First-principles data

tetragonal PdPt₃Au₂Zn₂ [I4mm] / HSE06 (remark: doubtful: it includes the strain energy of another functional's geometry) / ΔH_mix relative to Pd₂AuZn (P4/mmm) and Pt₂AuZn (P4/mmm): 0.755 meV/atom
monoclinic Ba₅SrO₆ [C2/m] / HSE06 (remark: doubtful) / average electron effective mass: 0.50 m_e
tetragonal Sc₃VRu₄ [P4/mmm] / HSE06 (remark: doubtful: it includes the strain energy of another functional's geometry) / heat of formation: -0.69 eV per atom
hexagonal La₃AuGa₃Ge₂(101̄0) slab [P6̄2m], 18.9 Å thick film / r²SCAN+D3(BJ)-ATM+SOC (remark: doubtful: it includes the strain energy of another functional's geometry) / surface energy per unit area: 0.92 J m⁻²